DFT results

transition state of the gas-phase oxidative addition Ru(acac)2(CO) + N2H4 → Ru(acac)2(NH2)2(CO), singlet path, step 1 of 2; acac: acetylacetonate
functional: ωB97X-D3(BJ)
remark: spin-contaminated
internuclear distance R(N-N) of the bond that undergoes scission: 1.43 Å
Mayer bond order of the N-N bond cleaved in the reaction: 1.06
Ru···N separation for the shorter bond made in the reaction: 2.07 Å
Mayer bond order of the shorter Ru-N bond formed in the reaction: 0.53
Ru···N separation for the longer bond made in the reaction: 2.41 Å
MBO of the longer Ru–N bond formed by the reaction: 0.18

the gas-phase oxidative addition NiCl2 + N2H4 → Ni(NH2)2Cl2
functional: ωB97X-V
remark: spin-contaminated; a species has a lower, rearranged form; the path may end in a higher isomer of the product
product-state d_N–N of the scissile bond after cleavage: 3.59 Å
Mayer bond order between the formerly bonded N atoms in the product: 0.07
new Ni–N bond length in the product: 1.79 Å
Ni–N Mayer bond order in the product (new bond): 0.92
net atomic charge of Ni in the product from Hirshfeld population analysis: 0.18 e